Within LDA, a Hg dopant on an Al site (next to 2 Ni and 6 Ru) in Ru6NiAl7 (space group R-3) (sublattice concentration 1/14) (remark: doubtful: it includes the strain energy of another functional's geometry) is found to have a substitutional energy of 3.05 eV.
Within PET-OMat-S (machine-learned potential), a Cd dopant on an Al site (site 1 of 2) in CuAl3 (space group I4/mmm) (sublattice concentration 1/24) is found to have a substitutional energy of 0.59 eV.
An As dopant on a Sb site in RbKNaSb (space group P-3m1) (sublattice concentration 1/8) was studied in r2SCAN+D4+SOC, where its substitutional energy equals 0.39 eV.
Within HSE06, an As dopant on a N site in Ti4N (space group Cmmm) (sublattice concentration 1/6) (remark: doubtful: it includes the strain energy of another functional's geometry) is found to have a substitutional energy of 4.58 eV.
A Cd dopant on an Au site in Na3AuO2 (space group P4_2/mnm) (sublattice concentration 1/8) was studied in HSE06, where its substitutional energy equals 1.02 eV.
A Zr dopant on a W site in WMoGe2Si2 (space group Amm2) (sublattice concentration 1/6) was studied in HSE06, where its substitutional energy equals 0.06 eV.
Within LDA, a S dopant on a N site (site 2 of 3) in In4N3P (space group Pm) (sublattice concentration 1/12) (remark: doubtful: it includes the strain energy of another functional's geometry) is found to have a substitutional energy of -0.34 eV.
Within MS0, a Bi dopant on a Te site in Ag5PO4Te (space group P4/nmm) (sublattice concentration 1/4) (remark: doubtful: it includes the strain energy of another functional's geometry) is found to have a substitutional energy of 0.86 eV.